Computed values

trigonal CoNiZnF6 (P-31c) / r2SCAN+U (remark: without LO-TO splitting) / highest optical phonon frequency at Γ: 500 1/cm